Simulation summary

- Ru(0001) (clean surface), reaction Ru(dmbd)(CO)3 → Ru(dmbd)(CO)3* (between the inhibitors; Ru(dmbd)(CO)3 = tricarbonyl(2,3-dimethylbutadiene)ruthenium) at a full inhibitor layer of acetylacetone (enol) (bound by Hacac → C5H7O2* + ½ H2; 2.5 per nm²), less one molecule per cell,, 1.57 nm² cell: optB88-vdW//r²SCAN+rVV10 (remark: not checked against measurements; other bonds change too) reaction energy (from the separated reactants to the adsorbed products) -2.63 eV
- dissociation of adsorbed CH3CH2C into adsorbed CH3CHC and H on Mo(110): RPBE//rev-vdW-DF2 (remark: not checked against measurements) reaction energy (each species adsorbed separately) 0.03 eV